An O atom (of a hydroxyl; neighbours Zn at 2.02 Å (which has 5 O), Zn at 2.06 Å (5 O), In at 2.22 Å (6 O); H at 0.973 Å; 0.97 Å from the defect) at interstitial H (charge -1; as a hydroxyl; nearest metals Zn at 2.4 Å, Zn at 2.5 Å, Ga at 2.5 Å, Ga at 2.5 Å and In at 2.8 Å) in amorphous InGaZnO4 (a-InGaZnO4) was studied in HSE06 ΔSCF on r2SCAN geometries (remark: a learned potential made the glass; metals trap two of the electrons, and in HSE06 such forms are almost never as stable as charge +1; without the cell's charged background, about 0.2 eV higher per unit of positive charge), where its oxygen 1s core-level binding energy minus its mean value in the film without defects equals 1.01 eV.
Within PBEsol ΔSCF on r2SCAN+rVV10 geometries, a surface Al atom (bonded to 4 O, and to O of the adsorbate; 1.7 Å below the adsorbate-free surface's top heavy atom) beside reacted HCOOH (split into CHO2 (on Al) and H (on O)) on a-Al2O3 (7.2 OH/nm²) (surface concentration Γ = 0.90 nm⁻²) (remark: one small patch, and a learned potential made the glass; the surface is metastable, as it has a lower form; other products may be lower) is found to have a XPS chemical shift of Al 2p3/2 from the substrate component of 0.56 eV.
Within scalar-relativistic CCSD(T), an isolated pair of neutral Sc and Re atoms (lowest electronic state found, head-on collision, by centre-of-mass energy) (remark: not checked against measurements; lacks spin-orbit coupling, which matters here; less sure, as one determinant describes the pair poorly) is found to have a classical turning point at 1 eV of 1.740 Å and a classical turning point at 3 eV of 1.642 Å.
the gas-phase dissociation AlCl2(OH)⁻ → AlCl(OH) + Cl⁻ was studied in ωB97M-V//ωB97X-D3(BJ) (remark: not checked against measurements), where its energy of dissociation at 0 K equals 2.30 eV.
Within HSE06-D3(BJ)//r2SCAN+rVV10, the reaction SiHCl3(g) → SiHCl2* + Cl* (dissociative adsorption) at the two atoms of one dimer (bare Ge and bare Ge) on hydrogen-covered Si0.75Ge0.25 (001) surface with 2×1 periodicity, apart from the reaction site, with in-plane lattice constrained to silicon (ε = −1.0%) (periodic surface cell, 2.36 nm²) (remark: not checked against measurements; one random arrangement of the alloy) is found to have a pre-reaction adsorption energy, negative when bound of -0.54 eV and a reaction energy from separated reactants to product of -1.92 eV.
Within PBEsol with a finer k-mesh on r2SCAN+rVV10 geometries, a shorted capacitor of wurtzite ZnO (0001) between Ir(111) electrodes (8 cation planes thick, fcc Ir strained to fit the film, abrupt single-domain model) (remark: the same calculation in r2SCAN+rVV10 missed its lab check; carriers spilled into the film in r2SCAN+rVV10, so barriers and fields reflect a pinned band edge, not the interface; includes any change in the interface's bonding) is found to have a change in electron Schottky barrier height on polarization reversal (P away from minus toward the electrode) of -0.80 eV.
The etch step *MoOF + *F → MoOF2(g) (the Mo is an adatom, and takes F from the terrace) on F-covered Mo(110) (8.0 F atoms per nm² on the terrace) (1.12 nm^2 surface supercell) was studied in r2SCAN+rVV10 (remark: not checked against measurements; a lower path may exist; other bonds change too; the open-shell product is less sure), where its max_(i<j) (Ej − Ei) along the reaction path, including desorption equals 4.65 eV.
Within ωB97M-V/SMD//B3LYP-D4 with 12 explicit outer waters and a learned potential's vibrations, the aqueous conversion of C2H7O7P2⁻ (singlet, closed by a hydrogen bond from an acidic OH to another of its oxygens, protonated at alcohol O and phosphoryl O ×3) to C2H7O7P2⁻ (singlet, protonated at alcohol O and phosphoryl O ×3) (ligand, in any protonation state: 1-hydroxyethane-1,1-diphosphonate) (remark: not checked against measurements; unsure by about 10 kJ/mol) is found to have a ΔG° at 25 °C of 3.0 kJ/mol.
Within ωB97X-D3(BJ), the gas-phase silylation WH2Cp2 + SiH4 → WH2(SiH3)Cp + CpH is found to have a molar entropy of the transition structure for elementary step 1 of 2 on the singlet PES relative to the separated reactants (298 K, 1 bar) of -142.9 J/(mol K) and a zero-point correction to the barrier measured from the separated reactants for step 1 of 2 on the singlet pathway of 6.2 kJ/mol.
the aqueous conversion of [Hf(SO4)(OH)2(H2O)3] (distorted octahedral, singlet, ligand bound by 1 sulfuryl O) to [Hf(SO4)(OH)2(H2O)4] (dodecahedral, singlet, ligand bound by 2 sulfuryl O) (balanced by liquid water; ligand, in any protonation state: sulfate) was studied in PBE0-D3(BJ)/SMD//B3LYP-D4 with no outer waters (remark: not checked against measurements), where its ΔG° at 25 °C equals 26.9 kJ/mol.
H adatom on Rh(111) already carrying 9.9 O atoms/nm² (cell cross-section 1.01 nm^2) was studied in optB88-vdW//rev-vdW-DF2 (remark: the same calculation in rev-vdW-DF2 missed its lab check on clean surfaces; the search may have missed a lower arrangement of the layer), where its reaction energy of formation from gaseous H2 equals 0.02 eV and its change in adsorption energy relative to the clean surface (positive = weaker binding) equals 0.48 eV.
Within rev-vdW-DF2, an ordered monolayer of the phosphonic acid C7H9O3P (R-PO(OH)2 → RPO3H* + H*, R = benzyl, H* on a surface anion) on bare wurtzite ZnO(10-10) (2.39 molecules per nm², 2 per cell) (remark: this kind of calculation missed its lab check; such changes were mostly too negative; protons moved, so the layer isn't quite the equation's product) is found to have a ΔWF upon coating (vacuum-level offset, band bending not included) of -0.62 eV.
Er-doped wurtzite AlN with Er on 16.7% of cation sites (zero pressure, one Al40Er8N48 SQS, single-domain state) was studied in LDA (remark: the same calculation in r2SCAN+rVV10 missed its lab check), where its piezoelectric modulus d33 equals 11.3 pm/V, its piezoelectric modulus d31 equals -4.8 pm/V, its piezoelectric modulus d15 equals -4.1 pm/V and its effective piezoelectric coefficient d33,f of a clamped film along c equals 7.03 pm/V.
single iron adatom on a suspended hexagonal SiO2 bilayer without defects was studied in HSE06+rVV10 on r2SCAN+rVV10 geometries (remark: the same calculation in r2SCAN+rVV10 missed its lab check), where its E_bind at the most favourable binding site, free-atom reference, positive when bound equals -0.04 eV and its transition-state energy for penetration relative to the free atom equals 0.61 eV.
Within B2GP-PLYP-D3(BJ)//ωB97X-D3(BJ), the gas-phase dissociation n-Si4H10 → SiH3SiH2SiH2 + SiH3 (parent molecule: tetrasilane) (remark: not checked against measurements) is found to have a bond dissociation energy (BDE) at 0 K of 3.14 eV.
Within rev-vdW-DF2, solid C10H30O3Si7 (SMILES C[Si]12O[Si]3(C)[Si](C)(C)[Si](C)(O1)[Si](C)(C)[Si](C)(O2)[Si]3(C)C) (molecular crystal, SG C2/m, 2 f.u./primitive cell) is found to have a calculated density of 1.213 g/cc and a lattice repeat distance along the unique axis of 13.799 Å.
Within r²SCAN, Au (gold) [Fm-3m] ([110] tensile deformation with full transverse and shear relaxation) is found to have an elastic strain energy per atom under a tensile strain of 1% of 0.3 meV/atom, an elastic strain energy per atom under a tensile strain of 2.5% of 1.4 meV/atom, an elastic strain energy per atom under a tensile strain of 3.1% of 2.0 meV/atom, an elastic strain energy per atom under a tensile strain of 3.8% of 2.6 meV/atom, an elastic strain energy per atom under a tensile strain of 4.3% of 3.2 meV/atom and an elastic strain energy per atom under a tensile strain of 5% of 3.9 meV/atom.
The reaction HfCl4 → HfCl3* + Cl* (dissociative adsorption) on bare bixbyite In2O3(111) (periodic surface cell, 1.78 nm²) was studied in RPBE//r2SCAN+rVV10 (remark: r2SCAN+rVV10 missed its lab check on barriers; a lower path may exist; other bonds change too), where its barrier height with respect to the start of the path equals 0.46 eV, its saddle-point energy relative to the separated reactants equals -0.74 eV and its reverse activation energy equals 0.08 eV.
Within rev-vdW-DF2, tetragonal hafnium dihydride is found to have a minimum Hf-Hf distance of 3.263 Å, a minimum H-H distance of 2.143 Å and a shortest H-Hf interatomic distance of 2.043 Å.
The reaction BCl3 → BCl2* + Cl* (dissociative adsorption) on clean, OH-free siloxane surface of α-quartz SiO2(0001) (slab area 1.44 nm² per cell) was studied in transition-state theory on HSE06-D3(BJ)//r2SCAN+rVV10 with a CCSD(T) cluster correction (remark: r2SCAN+rVV10 missed its lab check on barriers; may be largely strain), where its log10 of the pseudo-first-order rate constant (s⁻¹) for reaction of a free site with the gas at 1 Torr and 100 °C equals -42.6, its log10 of the pseudo-first-order rate constant (s⁻¹) for reaction of a free site with the gas at 1 Torr and 200 °C equals -33.4, its log10 of the pseudo-first-order rate constant (s⁻¹) for reaction of a free site with the gas at 1 Torr and 300 °C equals -27.4, its log10 of the pseudo-first-order rate constant (s⁻¹) for reaction of a free site with the gas at 1 Torr and 400 °C equals -23.1, its log10 k for the surface reaction of the adsorbed reactant (k in s⁻¹, 100 °C) equals -36.5 and its log10 k for the surface reaction of the adsorbed reactant (k in s⁻¹, 200 °C) equals -26.4.
The etch step (*Si)Si(OH)3 + HF(g) → *SiH + SiF(OH)3(g) (HF breaking the last Si-Si back bond; once the site has reacted with 2 H2O) on Si(100)-(2×1) slab fully H-capped at the dimers, one H per dimer atom (1.18 nm^2 surface supercell) was studied in ωB97M-V//r2SCAN+rVV10 with a CCSD(T) cluster correction (remark: r2SCAN+rVV10 missed its lab check on barriers), where its intrinsic activation energy (relative to the adsorbed reactant) equals 1.75 eV, its transition-state energy vs. reactants at infinite separation equals 1.34 eV and its reverse activation energy from the adsorbed products equals 3.32 eV.
one CH4 molecule on free-standing monolayer h-BN with a triangular nine-atom hole (six B and three N) whose 9 rim atoms each carry one H was studied in HSE06-D3(BJ) on r2SCAN+rVV10 geometries (remark: r2SCAN+rVV10 missed its lab check on the few such cases measured; partly strain, at r2SCAN+rVV10's lattice constant), where its potential energy at the permeation saddle point relative to infinite gas–sheet separation equals 0.069 eV and its activation barrier Ea for the physisorbed species to penetrate the sheet equals 0.251 eV.
Within ωB97X-D3(BJ), gaseous AlCl(NHtBu) (name: (tert-butylamido)chloroaluminium) is found to have an aluminum–chlorine distance of 2.121 Å, an aluminum–nitrogen distance of 1.771 Å and a θ(Cl–Al–N) of 114 °.
the formation of [Ti(C2H5O2)(OH)3] from [Ti(OH)4(H2O)2] and C2H6O2 in aqueous solution with release of 3 H2O (ligand, in any protonation state: ethylene glycol) was studied in ωB97M-V/SMD//B3LYP-D4 with no outer waters (remark: not checked against measurements, and ωB97M-V/SMD's mean absolute error on binding constants is 8.1 log units), where its log10(Keq) at T = 25 °C equals 5.0 and its ΔG° of reaction at 25 °C equals -28.5 kJ/mol.